Ge3Si5 [Amm2] | DFT-PBEsol | volume 21.0 Å³ per atom